We ran DFT (r2SCAN) on a (0001) slab of rhombohedral Ho3S2 (space group R-3m, rhombohedral) and found that its surface energy is 1.21 J/m².
We ran DFT (r2SCAN) on Y2Si3O3N4 (space group P-421m) and found that its magnetic moment is 0.00 μB per atom.
We ran r²SCAN+rVV10 on a (20-21) slab of hexagonal Sc4SbS3 (space group P6_3/mmc, hexagonal) and found that its surface energy is 1.19 J/m².
We ran G0W0@r²SCAN on Lu2MgS4 thiospinel and found that its electrons' onset of fast impact ionisation by G0W0 is 8.22 eV, its calculated band gap by G0W0, as the ionisation rates use it is 3.70 eV, its holes' onset of fast impact ionisation by G0W0 is 11.5 eV and its lifetime of electrons 15 eV above the conduction bottom by G0W0 is 0.72 fs.
When 1T-SnSe2 (space group P-3m1, trigonal) is calculated with a thermal average over PBEsol's bands (fitted to HSE06's), the electrons' conductivity mass on HSE06's bands is 0.347 mₑ.
When a (310) slab of orthorhombic HgZn2Te3 (space group Imm2, orthorhombic) is calculated with r²SCAN+rVV10, the surface energy is 0.44 J/m².
We ran DFT (r2SCAN) on monoclinic Cu2In2SiS6 (space group C2, monoclinic) (temperature: 300) and found that its lattice thermal conductivity in its best direction at 300 K by the Boltzmann equation in r2SCAN is 6.58 W/(m K), its mean lattice thermal conductivity with one isotope of each element at 300 K by the Boltzmann equation in r2SCAN is 6.10 W/(m K), its share of the heat-carrying phonons' scattering that is by four-phonon collisions at 300 K by the Boltzmann equation in r2SCAN is 12.8 %, its free path beyond which half of the heat is carried at 300 K by the Boltzmann equation in r2SCAN is 178.2 nm, its lattice thermal conductivity along a at 300 K by the Boltzmann equation in r2SCAN is 5.88 W/(m K) and its lattice thermal conductivity along b at 300 K by the Boltzmann equation in r2SCAN is 5.84 W/(m K).
We ran HSE06, on the structure from r²SCAN+U on monoclinic ZrVO4 (space group P2/c, monoclinic) and found that its electronic permittivity is 5.53.